Crystal, Symmetry, System, Theory, Calculated widest band gap in the vicinity of the Fermi level [eV], Calculated energy of the lowest unoccupied state relative to the highest occupied state [eV]
orthorhombic silicon disulfide, Ibam, "Cu replacing Si, 1 in every 12 substituted", rVV10, 2.024, 0.131